crystal & symmetry & case & functional & remark & result \\
\hline
BeCd3S2Te2 & Pm & - & DFT (r2SCAN) & - & volume 26.9 Å³ per atom \\
C12H4Br4Se2S4 & P-1 & - & hybrid DFT (HSE06) & - & calculated band gap 0.21 eV \\
ordered MgTe0.5Se2.5 & C2/c & - & MACE-MPA-0 (machine-learned potential) & - & volume 26.5 Å³ per atom \\
CuO8S2Zn & C2/m & (001)-plane biaxial strain: +1.5% & hybrid DFT (HSE06) & - & longest distance from O to its first shell of neighbours 1.487 Å; strain normal to the (001) plane -1.102 % \\
CrNTi & P4/nmm & - & hybrid DFT (HSE06) & - & volume 10.1 Å³ per atom \\
F6NiRh & P-31c & - & MACE-MPA-0 (machine-learned potential) & - & volume 12.3 Å³ per atom \\
Cl5MoORb2 & I4mm & - & hybrid DFT (HSE06) & - & volume 28.7 Å³ per atom \\
CoPdPt2 & P4/mmm & - & DFT (PBEsol) & - & density of states within about 0.2 eV of the Fermi level 1.476 states/eV per atom; mean Fermi velocity 3.015 10⁵ m/s; spin polarisation near the Fermi level -43.70 %; largest spin moment on one atom 1.933 μB; magnetocrystalline anisotropy (positive for an easy axis) 0.673 meV/atom; magnetocrystalline anisotropy per volume (positive for an easy axis) 7.748 MJ/m³ \\
BiO6Sr2Ti & R-3 & - & AM05 & doubtful: it includes the strain energy of another functional's geometry & formation energy -2.50 eV per atom \\
XeF2 & I4/mmm & - & r2SCAN+D3(BJ) & - & calculated smallest direct gap 3.235 eV \\
LuSe5 & Cmcm & at a pressure of 3 GPa & r2SCAN+D3(BJ) & - & density of states within about 0.4 eV of the Fermi level 0.428 states/eV per atom \\
GeO4U & I4_1/amd & - & DFT (PBEsol) & - & magnetic moment 0.33 μB per atom \\